First-principles data

Formula & System & Method & Shortest F-Ga bond length between adsorbate and surface [Å] & Shortest H-N bond length between adsorbate and surface [Å] \\
\hline
clean GaN(10$\bar{1}$0) with adsorbed HF & coverage 1.01 per nm², reacted: split into F (on Ga) and H (on N), 1 F-H bond opened & r2SCAN+rVV10 & 1.77 & 1.02 \\